DFT results

Crystal	Symmetry	Method	Result
CuNi6Rh	No. 69	r²SCAN	Bader volume averaged over Ni sites 10.7 Å³; Bader volume averaged over Rh sites 14.5 Å³; Bader volume averaged over Cu sites 10.6 Å³
Ba2InNbO6	No. 123	r²SCAN	Bader volume averaged over Ba sites 22.2 Å³; Bader volume averaged over In sites 10.8 Å³; Bader volume averaged over Nb sites 9.2 Å³; Bader volume averaged over O sites 13.4 Å³
C14H8O2	No. 14	r2SCAN+rVV10	Bader volume averaged over C sites 9.9 Å³; Bader volume averaged over H sites 6.5 Å³; Bader volume averaged over O sites 13.9 Å³
BaCuSi	No. 198	r²SCAN	Bader volume averaged over Ba sites 27.4 Å³; Bader volume averaged over Cu sites 19.7 Å³; Bader volume averaged over Si sites 25.3 Å³